## amorphous InGaZnO4 (cooled at 270 K/ps), O atom (bonded to 1 Ga and 3 Zn; 2.51 Å from the defect) at interstitial H (charge -1; as H on metal; nearest metals Ga at 1.8 Å, Zn at 1.8 Å, Zn at 2.0 Å, Ga at 2.7 Å and In at 3.5 Å)
HSE06 on r2SCAN geometries results
remark: such values missed their lab check; a learned potential made the glass; usually not the lowest form at this charge
quadrupole coupling C_Q of ¹⁷O: -4.13 MHz